{"formula": "InGaZnO4 with an amorphous structure", "case": "O atom (bonded to 2 In and 1 Ga; 3.60 Å from the defect) at interstitial H (charge -1; as H on metal; nearest metals Zn at 1.7 Å, In at 2.1 Å, Zn at 2.9 Å, Ga at 3.0 Å and In at 3.2 Å)", "xc": "r²SCAN", "remark": "not checked against measurements; a learned potential made the glass; usually not the lowest form at this charge; includes a lasting rearrangement of the glass; without the cell's charged background, about 0.2 eV higher per unit of positive charge; with the core hole its sign may differ", "O 1s BE shift (initial state only) vs. mean O BE of the defect-free film [eV]": -0.07, "initial-state chemical shift of the O 1s XPS binding energy from the same atom's defect-free value [eV]": 0.08}